Calculated properties

[PBEsol ΔSCF on r2SCAN+rVV10 geometries] clean m-HfO₂(1̄11), C atom (in C11H10Co2O5; bonded to 2 C and 2 Co) of the adsorbed product of the step CCTBA → CO* + C11H10Co2O5* (CCTBA dissociates at its Co-C bond), 0.76 nm⁻² coverage (remark: not checked against measurements; the product may have lower forms): core-level C 1s binding-energy shift (relative to C bonded to 2 C and 2 Co in gaseous CCTBA) = -0.69 eV
[PBEsol ΔSCF on r2SCAN+rVV10 geometries] SiO₂ (amorphous, Si-CH₃ coverage 4.1 nm⁻²), C atom (in a molecule with no bond to the surface; bonded to 3 H and N; one of 4 alike) of intact adsorbed Hf(NEtMe)4, 0.69 nm⁻² coverage (remark: not checked against measurements; one small patch, and a learned potential made the glass): C 1s binding-energy shift relative to gas-phase Hf(NEtMe)4 (C bonded to 3 H and N), averaged over 4 atoms of this kind = -0.73 eV
[CCSD(T) with a fixed core hole on r2SCAN+rVV10 geometries] gaseous carbon tetrafluoride (CF4), C atom (bonded to 4 F), free gas-phase molecule: ΔBE(C 1s) vs. gas-phase CH₄ (reference C bonded to 4 H) = 11.08 eV
[r2SCAN ΔSCF on r2SCAN+rVV10 geometries] hydroxyl-terminated α-Al₂O₃(0001) at a bridging OH coverage of 15.3 nm⁻², C atom (in a molecule with no bond to the surface; bonded to 2 H and 2 C) of intact adsorbed (3-aminopropyl)triethoxysilane, 0.73 nm⁻² coverage (remark: not checked against measurements): core-level C 1s binding-energy shift (relative to C bonded to 2 H and 2 C in gaseous APTES) = -0.17 eV, initial-state part of the C 1s shift (relative to C bonded to 2 H and 2 C in gaseous APTES) = 0.55 eV, final-state (screening) part of the C 1s shift (relative to C bonded to 2 H and 2 C in gaseous APTES) = -0.72 eV
[r2SCAN ΔSCF on r2SCAN+rVV10 geometries] beta-Si₃N₄ (0001) (clean surface), C atom (in C3H7O; bonded to 3 H and C; one of 2 alike) of reacted AlMe2(OiPr) (split into Al (on N), 2 × CH3 (on Si) and C3H7O (on Si)), 0.67 nm⁻² coverage (remark: not checked against measurements; the surface is metastable, as it has a lower form; other products may be lower): C 1s core-level shift (CLS) referenced to the C atom with 3 H and one C as neighbors in an isolated AlMe2(OiPr) molecule = -0.45 eV, initial-state part of the C 1s shift (relative to C bonded to 3 H and C in gaseous AlMe2(OiPr)) = 0.66 eV, final-state (screening) contribution to the C 1s core-level binding-energy shift relative to C bonded to 3 H and C in gaseous AlMe2(OiPr) = -1.11 eV
[PBEsol ΔSCF on r2SCAN+rVV10 geometries] clean Cu(111), C atom (in a molecule with no bond to the surface; bonded to 2 H, C and Si) of intact adsorbed Si(nPr)Cl3, 1.14 nm⁻² coverage (remark: not checked against measurements; at best metastable, as a reacted form is lower): core-level C 1s binding-energy shift (relative to C bonded to 2 H, C and Si in gaseous Si(nPr)Cl3, after adding the adsorbate-free surface's work function) = -1.24 eV
[PBEsol ΔSCF on r2SCAN+rVV10 geometries] pristine AlN(101̄0), C atom (in C12H10Co2O6; bonded to O and Co; one of 3 alike) of reacted dicobalt hexacarbonyl tert-butylacetylene (rearranged), 0.59 nm⁻² coverage (remark: not checked against measurements; other products may be lower; less sure, as electrons probably drifted into a level that the hole pulls down): core-level C 1s binding-energy shift (relative to C bonded to O and Co in gaseous CCTBA, a mean over 6 such atoms) = -1.02 eV
[RPBE ΔSCF on r2SCAN+rVV10 geometries] clean Ru(0001), C atom (bonded to H, 2 C and Ru; one of 4 alike) of intact adsorbed tricarbonyl(1,3-cyclohexadiene)ruthenium, 0.99 nm⁻² coverage (remark: not checked against measurements; at best metastable, as a reacted form is lower; a charge-transfer final state, so the main line may lie higher): core-level C 1s binding-energy shift (relative to C bonded to H, 2 C and Ru in gaseous Ru(chd)(CO)3, a mean over 4 such atoms, after adding the adsorbate-free surface's work function) = -1.57 eV
[PBEsol ΔSCF on r2SCAN+rVV10 geometries] GaN(10-10), with one NH2 on each top Ga and one H on each top N, C atom (in C2H3O2, which has no bond to the surface; bonded to 2 O and C) of reacted acetic acid (split into C2H3O2 (with no bond to the surface) and H (on N)), coverage 1.01 per nm² (remark: not checked against measurements; other products may be lower): C 1s core-level shift (CLS) from the line of C with bonds to 2 O and to C in gas-phase AcOH = -3.21 eV
[RPBE ΔSCF on r2SCAN+rVV10 geometries] clean W(110), C atom (bonded to H and 2 C, and to W of the surface; C-C 1.44 to 1.45 Å, C-surface W 2.52 Å; one of 2 alike) of intact adsorbed benzaldehyde, 0.88 nm⁻² coverage (remark: not checked against measurements): core-level C 1s binding-energy shift (relative to C bonded to H and 2 C in gaseous benzaldehyde, a mean over 2 such atoms, after adding the adsorbate-free surface's work function) = -1.22 eV
[r2SCAN ΔSCF on r2SCAN+rVV10 geometries] bare Ti(0001), C atom (in CO; bonded to O, and to 3 Ti of the surface) of the adsorbed product of the step CoCp(CO)2 → Co(C5H5)(CO)* + CO*, coverage 0.84 per nm² (remark: not checked against measurements; the product may have lower forms): C 1s CLS (ref. C bonded to O and Co in gaseous Co(C5H5)(CO)2, work function of the adsorbate-free surface added) = -4.69 eV, initial-state part of the C 1s shift (relative to C bonded to O and Co in gaseous CoCp(CO)2, after adding the adsorbate-free surface's work function) = -0.99 eV, final-state (screening) part of the C 1s shift (relative to C bonded to O and Co in gaseous CoCp(CO)2, after adding the adsorbate-free surface's work function) = -3.70 eV
[PBEsol ΔSCF on r2SCAN+rVV10 geometries] hydroxyl-covered monoclinic ZrO₂(1̄11) with a bridging OH density of 4.5 × 10¹⁴ cm⁻², C atom (bonded to 3 H and Pt; one of 3 alike) of intact adsorbed Pt(MeCp)Me3, 0.75 nm⁻² coverage (remark: not checked against measurements): core-level C 1s binding-energy shift (relative to C bonded to 3 H and Pt in gaseous Pt(MeCp)Me3) = -0.63 eV